{"formula": "Zn6SeS2Te3", "sg": "P31m", "xc": "PET-MAD-S 1.6 (machine-learned potential)", "shear modulus (VRH average) [GPa]": 26.82, "Hill-averaged Young's modulus [GPa]": 69.44, "highest Γ-point phonon frequency of the simulation cell [cm^-1]": 295.6, "ΔH_mix relative to Zn2SeTe (P3m1) and Zn2STe (P3m1) [meV per atom]": -0.987}
{"formula": "GaInSc3N5", "sg": "R3m", "xc": "SevenNet-0 (machine-learned potential)", "shear modulus (VRH average) [GPa]": 68.10, "Hill-averaged Young's modulus [GPa]": 182.3, "highest Γ-point phonon frequency of the simulation cell [cm^-1]": 617.5, "Poisson's ratio (Hill)": 0.338, "polycrystalline longitudinal elastic wave velocity vl [km s⁻¹]": 6.997, "vt (polycrystal) [km s⁻¹]": 3.460}
{"formula": "MgZnCd2O4", "sg": "Cmc21", "xc": "MACE-MPA-0 (machine-learned potential)", "shear modulus (VRH average) [GPa]": 27.97, "Hill-averaged Young's modulus [GPa]": 76.91, "highest Γ-point phonon frequency of the simulation cell [cm^-1]": 508.6, "ΔH_mix relative to MgZn3O4 (Cmc21) and MgCd3O4 (Cmc21) [meV per atom]": 5.872, "Poisson's ratio (Hill)": 0.375, "polycrystalline longitudinal elastic wave velocity vl [km s⁻¹]": 5.074}
{"formula": "SnSi5Ge2C4", "sg": "Pm", "xc": "PET-MAD-S 1.6 (machine-learned potential)", "shear modulus (VRH average) [GPa]": 68.77, "Hill-averaged Young's modulus [GPa]": 171.1, "highest Γ-point phonon frequency of the simulation cell [cm^-1]": 864.8, "ΔH_mix relative to SnSi5Ge6 (Pm) and SnSi5C6 (Pm) [meV per atom]": 387.7, "Poisson's ratio (Hill)": 0.244, "polycrystalline longitudinal elastic wave velocity vl [km s⁻¹]": 6.978}
{"formula": "ZnMn3S4", "sg": "Pm-3m", "xc": "PET-OMat-S (machine-learned potential)", "shear modulus (VRH average) [GPa]": 41.48, "Hill-averaged Young's modulus [GPa]": 95.29, "highest Γ-point phonon frequency of the simulation cell [cm^-1]": 271.6, "ΔH_mix relative to MnS (Fm-3m) and ZnS (Fm-3m) [meV per atom]": 6.507, "Poisson's ratio (Hill)": 0.149, "polycrystalline longitudinal elastic wave velocity vl [km s⁻¹]": 4.771}
{"formula": "VHf3O8", "sg": "C2/m", "xc": "PET-OMat-S (machine-learned potential)", "shear modulus (VRH average) [GPa]": 101.7, "Hill-averaged Young's modulus [GPa]": 262.3, "highest Γ-point phonon frequency of the simulation cell [cm^-1]": 774.2, "Poisson's ratio (Hill)": 0.289, "polycrystalline longitudinal elastic wave velocity vl [km s⁻¹]": 6.487, "vt (polycrystal) [km s⁻¹]": 3.531}
{"formula": "Sn3SiC4", "sg": "P-43m", "xc": "PET-OMat-S (machine-learned potential)", "shear modulus (VRH average) [GPa]": 100.3, "Hill-averaged Young's modulus [GPa]": 243.7, "highest Γ-point phonon frequency of the simulation cell [cm^-1]": 660.5, "ΔH_mix relative to SiC (F-43m) and SnC (F-43m) [meV per atom]": 68.28, "Poisson's ratio (Hill)": 0.215, "empirically estimated Vickers hardness [GPa]": 15.14}
{"formula": "Sn2CSi9", "sg": "P3", "xc": "MACE-MPA-0 (machine-learned potential)", "shear modulus (VRH average) [GPa]": 30.51, "Hill-averaged Young's modulus [GPa]": 78.43, "elastic stiffness constant C11 [GPa]": 103.9, "elastic stiffness constant C12 [GPa]": 45.45, "elastic stiffness constant C13 [GPa]": 30.82, "elastic stiffness constant C33 [GPa]": 126.3}
{"formula": "Zn2BeCd2Mg3S8", "sg": "Cmm2", "xc": "PET-OMat-S (machine-learned potential)", "shear modulus (VRH average) [GPa]": 24.66, "Hill-averaged Young's modulus [GPa]": 65.20, "highest Γ-point phonon frequency of the simulation cell [cm^-1]": 489.2, "ΔH_mix relative to Mg3Cd2Zn3S8 (Cmm2) and Mg3Cd2Be3S8 (Cmm2) [meV per atom]": -5.547, "Poisson's ratio (Hill)": 0.322, "polycrystalline longitudinal elastic wave velocity vl [km s⁻¹]": 5.330}
{"formula": "GeTiO4", "sg": "Pmmm", "xc": "rigid-ion Morse (force field)", "shear modulus (VRH average) [GPa]": 145.9, "Hill-averaged Young's modulus [GPa]": 367.1}
{"formula": "AlSc3GaInN6", "sg": "Cm", "xc": "PET-OMat-S (machine-learned potential)", "shear modulus (VRH average) [GPa]": 55.46, "Hill-averaged Young's modulus [GPa]": 147.2, "highest Γ-point phonon frequency of the simulation cell [cm^-1]": 674.5, "Poisson's ratio (Hill)": 0.327, "polycrystalline longitudinal elastic wave velocity vl [km s⁻¹]": 7.026, "vt (polycrystal) [km s⁻¹]": 3.560}
{"formula": "CdHgTe2", "sg": "P-4m2", "xc": "DFT-PBEsol", "remark": "doubtful", "shear modulus (VRH average) [GPa]": 10.84, "Hill-averaged Young's modulus [GPa]": 29.92, "Poisson's ratio (Hill)": 0.380, "polycrystalline longitudinal elastic wave velocity vl [km s⁻¹]": 2.860, "vt (polycrystal) [km s⁻¹]": 1.258, "elastic-constant Debye temperature TD [K]": 130.0}
{"formula": "CsPbI2Cl", "sg": "P4/mmm", "xc": "PET-OMAD-S (machine-learned potential)", "shear modulus (VRH average) [GPa]": 6.60, "Hill-averaged Young's modulus [GPa]": 17.68, "highest Γ-point phonon frequency of the simulation cell [cm^-1]": 122.2, "Poisson's ratio (Hill)": 0.339, "polycrystalline longitudinal elastic wave velocity vl [km s⁻¹]": 2.389, "vt (polycrystal) [km s⁻¹]": 1.179}
{"formula": "Si4Sn3Ge", "sg": "Fmm2", "xc": "PET-OMat-S (machine-learned potential)", "shear modulus (VRH average) [GPa]": 34.53, "Hill-averaged Young's modulus [GPa]": 86.17, "highest Γ-point phonon frequency of the simulation cell [cm^-1]": 412.4, "ΔH_mix relative to SiGe (Pmma) and SiSn (Pmma) [meV per atom]": 8.561}
{"formula": "Ti2N2S", "sg": "Cmc21", "xc": "MACE-MPA-0 (machine-learned potential)", "shear modulus (VRH average) [GPa]": 17.20, "Hill-averaged Young's modulus [GPa]": 40.48, "highest Γ-point phonon frequency of the simulation cell [cm^-1]": 643.6}
{"formula": "TaNb4N5", "sg": "Amm2", "xc": "PET-OMAD-S (machine-learned potential)", "shear modulus (VRH average) [GPa]": 191.0, "Hill-averaged Young's modulus [GPa]": 472.6, "Poisson's ratio (Hill)": 0.237}
{"formula": "TaFeBa2O6", "sg": "P4/mmm", "xc": "PET-OMat-S (machine-learned potential)", "shear modulus (VRH average) [GPa]": 91.58, "Hill-averaged Young's modulus [GPa]": 226.2, "elastic stiffness constant C11 [GPa]": 290.6, "elastic stiffness constant C12 [GPa]": 90.90, "elastic stiffness constant C13 [GPa]": 86.94, "elastic stiffness constant C33 [GPa]": 194.1}
{"formula": "As2Sb2SeS2Te3", "sg": "P-1", "xc": "PET-OMat-S+D3(BJ) (machine-learned potential)", "shear modulus (VRH average) [GPa]": 18.15, "Hill-averaged Young's modulus [GPa]": 45.80, "highest Γ-point phonon frequency of the simulation cell [cm^-1]": 250.6, "ΔH_mix relative to As2Sb2S3Te3 (C2/m) and As2Sb2Se3Te3 (C2/m) [meV per atom]": 1.730}
{"formula": "InScYN3", "sg": "Imm2", "xc": "MACE-MPA-0+D3(BJ) (machine-learned potential)", "shear modulus (VRH average) [GPa]": 115.0, "Hill-averaged Young's modulus [GPa]": 285.3, "Poisson's ratio (Hill)": 0.241, "polycrystalline longitudinal elastic wave velocity vl [km s⁻¹]": 7.311, "vt (polycrystal) [km s⁻¹]": 4.271, "elastic-constant Debye temperature TD [K]": 603.4}
{"formula": "Al4ZrBaSi4", "sg": "P2/m", "xc": "MACE-MPA-0 (machine-learned potential)", "shear modulus (VRH average) [GPa]": 34.92, "Hill-averaged Young's modulus [GPa]": 89.92, "highest Γ-point phonon frequency of the simulation cell [cm^-1]": 375.7, "Poisson's ratio (Hill)": 0.287, "polycrystalline longitudinal elastic wave velocity vl [km s⁻¹]": 5.727, "vt (polycrystal) [km s⁻¹]": 3.128}
{"formula": "Ti3C2F", "sg": "P-4m2", "xc": "PET-MAD-S 1.6 (machine-learned potential)", "shear modulus (VRH average) [GPa]": 34.44, "Hill-averaged Young's modulus [GPa]": 96.70, "elastic stiffness constant C11 [GPa]": 365.9, "elastic stiffness constant C12 [GPa]": 68.03, "elastic stiffness constant C13 [GPa]": 92.37, "elastic stiffness constant C33 [GPa]": 280.9}
{"formula": "AlN", "sg": "F-43m", "xc": "DFT-PBEsol", "shear modulus (VRH average) [GPa]": 119.7, "Hill-averaged Young's modulus [GPa]": 299.8, "elastic stiffness constant C11 [GPa]": 288.4, "elastic stiffness constant C12 [GPa]": 158.9, "elastic stiffness constant C44 [GPa]": 180.4, "Poisson's ratio (Hill)": 0.253, "experiment": "AlN (P63mc): shear modulus 137 GPa (ceramic, 298 K), Young's modulus 300 GPa (ceramic, 95% purity, zero open porosity); AlN (hexagonal, P63mc): Poisson's ratio 0.25 (ceramic)"}
{"formula": "normal spinel SnMg2O4", "xc": "MACE-MPA-0 (machine-learned potential)", "shear modulus (VRH average) [GPa]": 67.77, "Hill-averaged Young's modulus [GPa]": 176.4, "elastic stiffness constant C11 [GPa]": 204.3, "elastic stiffness constant C12 [GPa]": 119.6, "elastic stiffness constant C44 [GPa]": 92.94, "Poisson's ratio (Hill)": 0.301}
{"formula": "Hf2TiS3Se3", "sg": "P3m1", "xc": "PBE+D3(BJ)", "shear modulus (VRH average) [GPa]": 27.97, "Hill-averaged Young's modulus [GPa]": 67.57, "elastic stiffness constant C11 [GPa]": 125.5, "elastic stiffness constant C12 [GPa]": 23.00, "elastic stiffness constant C13 [GPa]": 10.91}